First-principles data

HSE06 run on Ba2 In1 O6 Sb1 (Fm3̄m) finished: ΔH_f = -2.2 eV/atom
r2SCAN run on ZnBe2S3 (Fdd2) finished: ΔH_f = -1.1 eV/atom
r2SCAN run on Ca4 O9 Ta2 (P3̄c1) finished: ΔH_f = -3.3 eV/atom
r2SCAN run on Fe3 Ga1 Ge2 (P6/mmm) finished: ΔH_f = -0.1 eV/atom
r²SCAN+rVV10 run on Ba3 Bi4 Pt4 (Imm2) finished: ΔH_f = -0.8 eV/atom
r²SCANh run on As4 Cd1 Ga4 S1 (Cm) finished: ΔH_f = -0.5 eV/atom
r2SCAN run on dysprosium indate (Pnma) finished: ΔH_f = -2.8 eV/atom
r2SCAN run on Fe10GaAl5 (I422) finished: ΔH_f = -0.1 eV/atom
r²SCAN+rVV10 run on Cu1 Ge1 Lu3 Se7 (P6₃) finished: ΔH_f = -1.4 eV/atom
r2SCAN run on Mg1 Pt1 Sr1 (Pnma) finished: ΔH_f = -0.8 eV/atom
r²SCAN+rVV10 run on Ag2 Pd1 (C2/m) finished: ΔH_f = -0.1 eV/atom
r2SCAN run on Al1 Hf2 Tc1 (Fm3̄m) finished: ΔH_f = -0.5 eV/atom
r²SCANh run on Sr2SiS4 (P21/m) finished: ΔH_f = -1.8 eV/atom
r²SCAN+rVV10 run on CsCl-type CaTl (Pm-3m) finished: ΔH_f = -0.5 eV/atom; vs observed: formation enthalpy = -163.2 kJ/mol
r2SCAN run on C2 Ti1 V3 Zn2 (P3m1) finished: ΔH_f = -0.5 eV/atom
r2SCAN run on CGGG (Ia3̄d) finished: ΔH_f = -2.5 eV/atom
r²SCAN+U run on SrNi2(PO4)2·2H2O (C2/m) finished: ΔH_f = -2.0 eV/atom
r2SCAN run on zircon-type ErCrO₄ finished: ΔH_f = -2.9 eV/atom
r2SCAN run on Sb1 Sc3 Te3 (I4₁32) finished: ΔH_f = -1.3 eV/atom
r2SCAN run on Be1 Mg1 P4 Sn2 (I4̄) finished: ΔH_f = -0.3 eV/atom
r2SCAN run on ZnInGaO4 (R3m) finished: ΔH_f = -1.9 eV/atom
r²SCAN+rVV10 run on Dy1 S6 Sb3 (P2₁/m) finished: ΔH_f = -0.8 eV/atom
r2SCAN run on Co2 Hf3 In3 (P6̄2m) finished: ΔH_f = -0.3 eV/atom
r²SCAN+rVV10 run on O10 Sn3 Sr4 (I4/mmm) finished: ΔH_f = -2.6 eV/atom